Calculated properties

[r2SCAN meta-GGA] NbNiRuCu in Pmmm: shortest Nb–Ru bond length = 2.58 Å, shortest Ni–Cu bond length = 2.58 Å